DFT results

H_i in a-In-Ga-Zn-O (In:Ga:Zn = 1:3:2), 168-atom sample no. 1 by HSE06 (relaxed in HSE06) (remark: a learned potential made the glass; the activation energy is too high, to judge by measurements) → macroscopic migration barrier, highest saddle on the easiest long-range path minus deepest-site energy, q = +1 1.40 eV
amorphous InGaZnO₄ quenched at 270 K/ps, O atom (bonded to 1 In, 1 Ga and 1 Zn; 2.74 Å from the defect) at an O vacancy holding one H (charge +1; as H on metal; the missing O was bonded to 2 In and 2 Zn; nearest metals In at 1.9 Å, In at 2.4 Å, Zn at 2.8 Å, Zn at 2.8 Å and Zn at 3.0 Å) by r2SCAN (remark: not checked against measurements; a learned potential made the glass; without the cell's charged background, about 0.2 eV higher per unit of positive charge; with the core hole its sign may differ) → initial-state oxygen 1s core-electron binding energy minus its mean value in the film without defects 0.28 eV, defect-induced initial-state shift in the O 1s binding energy of the same atom 0.22 eV
zinc blende Ge₀.₅Si₀.₅ [F-43m], Ni at an interstitial site (Niᵢ), ordered model, neutral by PBEsol (partly with r2SCAN force constants) + T-matrix (remark: not checked against measurements; the real, disordered material conducts heat much less well; rough, as an atom is too loosely held to be harmonic) → phonon-scattering resonance frequency f_res 1.6 THz
wurtzite AlN co-doped with Li (2.08% of cation sites) and Hf (4.17% of cation sites), stress-free, one quasi-random Al45Hf2LiN48 cell by r2SCAN+rVV10 → V per cation 21.12 Å3, lattice parameter ratio c/a 1.592, mean dimensionless internal parameter, u 0.3833
NH₂NH* → NHNH* + H* on Ru(0001) precovered with 11.8 O/nm², 1.02 nm² cell by rev-vdW-DF2 (remark: this method missed its lab check on clean surfaces' barriers) → activation barrier relative to the adsorbed reactant 1.63 eV, reverse activation energy relative to the separately adsorbed products 0.64 eV, difference in gas-referenced transition-state energy between the covered and clean surfaces (covered − clean) 1.05 eV
substrate-free ZrO₂ film 8 cation layers thick, cut parallel to the (100) plane of the tetragonal P42/nmc crystal, indexed on a 3.6 × 3.6 × 5.2 Å cell, with 1 × (3 O replaced by 2 N) on each face per 37 Å² cell by LDA on r2SCAN+rVV10 geometries (remark: not checked against measurements; it may have no barrier to the lower form; rough, as the bare film leaves this phase; only metastable) → substitution energy relative to the bare film per 3 O replaced with 2 N, with NH₃ as reactant and H₂O as product (negative if favourable) 4.900 eV
SiF₃-NH₂ + H₃PO₄ reaction in water (Si–N bond breaking, silicon nitride cluster model), 3 further explicit waters, etchant at 1 mol/L, associative path by ωB97M-V/C-PCM//B3LYP-D4 (remark: this method missed its lab check) → G(reactant complex) − G(separated reactants) at 25 °C 29.0 kJ/mol, free energy of intermediate 1 (adduct) at 25 °C with respect to the separated reactants 20.6 kJ/mol, Gibbs free energy of the second intermediate (adduct) relative to the separated reactants at 25 °C -37.1 kJ/mol, ΔG(isolated reactants → TS3) at 25 °C with the Si-O bond forming in TS3 -9.2 kJ/mol, relative Gibbs energy of intermediate 3 (adduct, 25 °C, separated reactants = 0) -56.8 kJ/mol, Gibbs energy of the fourth transition state relative to the separated reactants (Si-N breaks and 4 H transfers, 25 °C) 10.6 kJ/mol
gaseous MoCl4(thf)2, thf: tetrahydrofuran by PBE0-D3(BJ) → r(Mo-Cl) between the central atom and the ligand 2.357 Å, r(Mo-O) between the central atom and the ligand 2.054 Å, q(Mo) of the central atom, IAO 1.27 e, atoms-in-molecules (AIM) charge of the central Mo atom 2.08 e
a vacancy of N at the 180° domain wall on (21-30) in wurtzite AlN, an IDB* with a kink every 2½ cells, whose step moves those kinks, at -2% biaxial strain across the polar axis, charge +1, one defect per 81 Å² of wall by r2SCAN+rVV10 (remark: not checked against measurements) → energy barrier for moving the defect-free domain wall over the same wall area 1.251 eV
wurtzite AlN co-doped with Zn (8.33% of cation sites) and Ti (8.33% of cation sites), (0001) film at +2% biaxial strain, one quasi-random Al40Zn4Ti4N48 cell by PBEsol (remark: not checked against measurements) → longitudinal bulk acoustic wave velocity along the c axis, open circuit 9.20 km s⁻¹
amorphous In-Ga-Zn oxide (In:Ga:Zn = 10:1:1), In atom (neighbours O at 2.09, 2.13, 2.15, 2.23 and 2.27 Å; H at 1.98 Å; nearest metal In at 3.12 Å; 1.98 Å from the defect) at interstitial H (charge -1; as H on metal; nearest metals In at 2.0 Å, In at 2.0 Å, In at 2.5 Å, In at 3.0 Å and Zn at 3.1 Å) by HSE06 on r2SCAN geometries (remark: such values missed their lab check, which had only other elements; a learned potential made the glass; usually not the lowest form at this charge) → ¹¹⁵In quadrupolar coupling constant C_Q 202 MHz, electric field gradient asymmetry parameter 0.37
aluminum (Al) [Fm-3m], substitutional Ru on the Al site at the (111) intrinsic stacking fault by r2SCAN (VASP) → relaxation volume at a bulk-like site far from the fault plane -7.3 Å3
MgO/BeO superlattice (rock salt, (001) orientation), 7 and 1 cation planes in turn, stress-free, space group P21, pseudocubic axes a ≤ b by PBEsol (remark: the same calculation in PBEsol on the r2SCAN+rVV10 structure missed its lab check; functionals give different space groups) → ε∞,aa 3.18, clamped-ion permittivity along the b axis 3.18, electronic (ion-clamped) permittivity along c 3.22
Cu at the Σ13 (510)[001] symmetric tilt grain boundary in bcc Mo, interstitial, 1.32 solute atoms per nm² by r2SCAN → smallest distance between an copper atom and any molybdenum atom 2.48 Å, QTAIM (Bader) atomic charge of the Cu solute -0.81 e, additional expansion perpendicular to the boundary plane vs. the clean boundary 0.12 Å
β-silicon nitride [P6₃/m], Mg–O defect pair (MgSi–ON), charge 0, spin 1/2, on the N site with 3 Si at a mean 1.74 Å, about C1 symmetry, nucleus: N with 2 Si at 1.74 Å and 1 Mg at 2.00 Å, with the most spin by r2SCAN on HSE06 geometries → CQ(¹⁴N) 4.40 MHz, Voronoi atomic spin population ρ 0.681 electrons
interstitial boron just below the rhodium (111) surface, 1.8 B atoms/nm², most stable site up to 2.15 Å deep by r2SCAN+rVV10 on rescaled rev-vdW-DF2 geometries (remark: the same calculation in rev-vdW-DF2 missed its lab check on pure metals; the slab may have a lower magnetic state) → energy change on absorbing one boron atom from BH₃ gas, leaving 3/2 H₂ in the gas phase (negative if energy is released) -1.57 eV, E_rel with respect to B_ads -0.21 eV